Simulation summary

| compound | symmetry | system | functional | remark | result |
|---|---|---|---|---|---|
| barium aluminum germanide BaAl2Ge2 | No. 139 | r2SCAN-relaxed structure | r2SCAN+SOC | - | ballistic conductance per area (across the (001) plane) 0.123 ×10¹⁵ S/m²; ballistic conductance per area (across the (100) plane) 0.134 ×10¹⁵ S/m²; ballistic conductance per area (across the (110) plane) 0.129 ×10¹⁵ S/m²; ballistic conductance per area (across the (101) plane) 0.134 ×10¹⁵ S/m²; ballistic conductance per area (across the (111) plane) 0.130 ×10¹⁵ S/m² |
| hafnium antimonide HfSb2 | No. 129 | r2SCAN-relaxed structure | LAK | - | ballistic conductance per area (across the (001) plane) 0.198 ×10¹⁵ S/m²; ballistic conductance per area (across the (100) plane) 0.478 ×10¹⁵ S/m²; ballistic conductance per area (across the (110) plane) 0.433 ×10¹⁵ S/m²; ballistic conductance per area (across the (101) plane) 0.441 ×10¹⁵ S/m²; ballistic conductance per area (across the (111) plane) 0.419 ×10¹⁵ S/m² |
| Li-In compound Li2In | No. 63 | r²SCAN meta-GGA geometry, axes labelled b, a, c from longest to shortest | r2SCAN+SOC | - | ballistic conductance per area (across the (111) plane) 0.484 ×10¹⁵ S/m² |
| hafnium iridium boride HfIr3B4 | No. 176 | r2SCAN-relaxed structure | r2SCAN+SOC | - | ballistic conductance per area (across the (0001) plane) 0.490 ×10¹⁵ S/m²; ballistic conductance per area (across the (10-10) plane) 0.266 ×10¹⁵ S/m²; ballistic conductance per area (across the (11-20) plane) 0.264 ×10¹⁵ S/m²; ballistic conductance per area (across the (10-11) plane) 0.453 ×10¹⁵ S/m² |
| nickel copper antimonide NiCuSb2 | No. 164 | - | LAK | not checked against measurements | ballistic conductance per area (across the (0001) plane) 0.536 ×10¹⁵ S/m²; ballistic conductance per area (across the (10-10) plane) 0.664 ×10¹⁵ S/m²; ballistic conductance per area (across the (11-20) plane) 0.673 ×10¹⁵ S/m²; ballistic conductance per area (across the (10-11) plane) 0.609 ×10¹⁵ S/m²; ballistic conductance per area (mean over all planes) 0.619 ×10¹⁵ S/m² |
| Mg3In | P63/mmc | r2SCAN structure | HSE06 | - | ballistic conductance per area (across the (0001) plane) 0.742 ×10¹⁵ S/m²; ballistic conductance per area (across the (10-10) plane) 0.687 ×10¹⁵ S/m²; ballistic conductance per area (across the (11-20) plane) 0.705 ×10¹⁵ S/m²; ballistic conductance per area (across the (10-11) plane) 0.740 ×10¹⁵ S/m² |
| Cu-Hf-In compound Cu2HfIn | No. 225 | r2SCAN-relaxed structure | HSE06 | - | ballistic conductance per area (across the (001) plane) 0.553 ×10¹⁵ S/m²; ballistic conductance per area (across the (110) plane) 0.588 ×10¹⁵ S/m²; ballistic conductance per area (across the (111) plane) 0.626 ×10¹⁵ S/m² |
| Li-Cu-Sn compound Li2CuSn | No. 216 | r2SCAN-relaxed structure | r2SCAN | - | ballistic conductance per area (across the (001) plane) 0.667 ×10¹⁵ S/m²; ballistic conductance per area (across the (110) plane) 0.667 ×10¹⁵ S/m²; ballistic conductance per area (across the (111) plane) 0.685 ×10¹⁵ S/m² |
| BaPd2Sb2 | P4/nmm | r2SCAN structure | r2SCAN+SOC | - | ballistic conductance per area (across the (001) plane) 0.161 ×10¹⁵ S/m²; ballistic conductance per area (across the (100) plane) 0.470 ×10¹⁵ S/m²; ballistic conductance per area (across the (110) plane) 0.470 ×10¹⁵ S/m²; ballistic conductance per area (across the (101) plane) 0.439 ×10¹⁵ S/m²; ballistic conductance per area (across the (111) plane) 0.451 ×10¹⁵ S/m² |
| yttrium germanide Y5Ge4 | No. 64 | r2SCAN-relaxed structure, b < c < a | HSE06 | - | ballistic conductance per area (across the (001) plane) 0.262 ×10¹⁵ S/m²; ballistic conductance per area (across the (100) plane) 0.0570 ×10¹⁵ S/m²; ballistic conductance per area (across the (010) plane) 0.259 ×10¹⁵ S/m²; ballistic conductance per area (across the (110) plane) 0.230 ×10¹⁵ S/m²; ballistic conductance per area (across the (101) plane) 0.236 ×10¹⁵ S/m²; ballistic conductance per area (across the (011) plane) 0.266 ×10¹⁵ S/m² |
| zirconium copper antimonide Zr5CuSb3 | No. 193 | r2SCAN-relaxed structure | PBEsol | - | ballistic conductance per area (across the (0001) plane) 0.484 ×10¹⁵ S/m²; ballistic conductance per area (across the (10-10) plane) 0.200 ×10¹⁵ S/m²; ballistic conductance per area (across the (11-20) plane) 0.204 ×10¹⁵ S/m²; ballistic conductance per area (across the (10-11) plane) 0.408 ×10¹⁵ S/m² |
| Mg2Ru5B4 | Pbam | r2SCAN structure, axes c < a < b | LAK | - | ballistic conductance per area (across the (001) plane) 0.527 ×10¹⁵ S/m²; ballistic conductance per area (across the (100) plane) 0.265 ×10¹⁵ S/m²; ballistic conductance per area (across the (010) plane) 0.401 ×10¹⁵ S/m²; ballistic conductance per area (across the (110) plane) 0.344 ×10¹⁵ S/m²; ballistic conductance per area (across the (101) plane) 0.512 ×10¹⁵ S/m²; ballistic conductance per area (across the (011) plane) 0.522 ×10¹⁵ S/m² |